Computed values

Within r2SCAN, with independent particles, yttrium zirconium nitride (YZr2N3) (I4/mmm) is found to have a film's extinction coefficient k at 365 nm of 0.57 and a film's refractive index n at 365 nm of 1.92.

As1 Co2 Ge1 (P2_1/c) was studied in r2SCAN, with independent particles, where its film's extinction coefficient k at 365 nm equals 2.11 and its film's refractive index n at 365 nm equals 3.37.

Within r2SCAN+U with the gap of HSE06, with independent particles, ZnNiGe2O6 (C2/c) is found to have a film's extinction coefficient k at 365 nm of 0.00 and a film's refractive index n at 365 nm of 1.99.

Within r2SCAN, with independent particles, palladium sulfide (PdS) (P4_2/mmc) is found to have a film's extinction coefficient k at 365 nm of 2.38 and a film's refractive index n at 365 nm of 2.36.

Within r2SCAN+U with the gap of HSE06, with independent particles, SrCu3Sn4O12 (Im-3) is found to have a film's extinction coefficient k at 365 nm of 0.00 and a film's refractive index n at 365 nm of 2.28.

Within r2SCAN, with independent particles, NaSr3 intermetallic (Pm-3m) is found to have a film's extinction coefficient k at 365 nm of 1.42 and a film's refractive index n at 365 nm of 0.55.

Within r2SCAN, with independent particles, HfTaPd6 intermetallic (P4/mmm) is found to have a film's extinction coefficient k at 365 nm of 3.53 and a film's refractive index n at 365 nm of 3.76.

Y4PtAl intermetallic (F-43m) was studied in r2SCAN, with independent particles, where its film's extinction coefficient k at 365 nm equals 2.19 and its film's refractive index n at 365 nm equals 1.73.

Cd1 Cu2 Pb1 S2 Te2 (C2) was studied in r2SCAN+rVV10, with independent particles, where its film's extinction coefficient k at 365 nm equals 1.12 and its film's refractive index n at 365 nm equals 2.95.

Within r2SCAN+U with the gap of HSE06, with independent particles, strontium nickel oxide (Sr3Ni2O5) (Immm) is found to have a film's extinction coefficient k at 365 nm of 0.25 and a film's refractive index n at 365 nm of 2.54.

Within r2SCAN, with independent particles, LaHo2S4 (Cmcm) is found to have a film's extinction coefficient k at 365 nm of 0.09 and a film's refractive index n at 365 nm of 2.83.

ScPd3Sn intermetallic (Cmcm) was studied in r2SCAN, with independent particles, where its film's extinction coefficient k at 365 nm equals 2.27 and its film's refractive index n at 365 nm equals 2.92.

Within r2SCAN+U with the gap of HSE06, with independent particles, lanthanum zinc nickel oxide (La2ZnNiO6) (R-3) is found to have a film's extinction coefficient k at 365 nm of 2.20 and a film's refractive index n at 365 nm of 2.79.

Within r2SCAN, with independent particles, Gd2RhAl6Si4 (R-3m) is found to have a film's extinction coefficient k at 365 nm of 2.65 and a film's refractive index n at 365 nm of 2.71.

Within r2SCAN, with independent particles, orthorhombic Co2Si is found to have a film's extinction coefficient k at 365 nm of 2.22 and a film's refractive index n at 365 nm of 2.13.

CaV2O4 (P21/c) was studied in r2SCAN+U with the gap of HSE06, with independent particles, where its film's extinction coefficient k at 365 nm equals 0.28 and its film's refractive index n at 365 nm equals 2.22.

Within r2SCAN+rVV10 with the gap of HSE06, with independent particles, ordered In0.75Al0.25Sb (P-43m) is found to have a film's extinction coefficient k at 365 nm of 1.70 and a film's refractive index n at 365 nm of 4.01.

scandium platinum germanide (ScPtGe) (Pnma) was studied in r2SCAN, with independent particles, where its film's extinction coefficient k at 365 nm equals 2.20 and its film's refractive index n at 365 nm equals 2.89.

Sc3Cu3Zn intermetallic (Cmcm) was studied in r2SCAN, with independent particles, where its film's extinction coefficient k at 365 nm equals 1.97 and its film's refractive index n at 365 nm equals 2.12.

praseodymium mercury oxide (Pr2HgO2) (I4/mmm) was studied in r2SCAN, with independent particles, where its film's extinction coefficient k at 365 nm equals 0.31 and its film's refractive index n at 365 nm equals 1.97.

Within r2SCAN, with independent particles, erbium silicide (ErSi) (Cmcm) is found to have a film's extinction coefficient k at 365 nm of 2.48 and a film's refractive index n at 365 nm of 2.91.

Within r2SCAN, with independent particles, ScPdSn (P-62c) is found to have a film's extinction coefficient k at 365 nm of 2.76 and a film's refractive index n at 365 nm of 2.63.

CdCr2Se4 spinel was studied in r2SCAN with the gap of HSE06, with independent particles, where its film's extinction coefficient k at 365 nm equals 1.38 and its film's refractive index n at 365 nm equals 3.21.

Within r2SCAN, with independent particles, Bi3 Cu2 O14 Sb3 (R-3m) is found to have a film's extinction coefficient k at 365 nm of 0.32 and a film's refractive index n at 365 nm of 2.71.